Simulation summary

With HSE06, we obtain for an arsenic interstitial defect ($\mathrm{As_{i}}$) in rhombohedral perovskite LaAlO$_3$ (remark: the guest may have taken a host atom's site) a distance from the As atom to its nearest neighbour, O (charge +5) of 1.74 Å and a distance from the As atom to its nearest neighbour, Al (charge -3) of 2.22 Å.
With HSE06, we obtain for an arsenic atom occupying a niobium lattice site ($\mathrm{As_{Nb}}$) in B-Nb$_2$O$_5$ in C2/c, #15 a distance from the As atom to its nearest neighbour, O (charge +2) of 1.66 Å and a displacement of the As atom from the lattice site (charge +2) of 0.83 Å.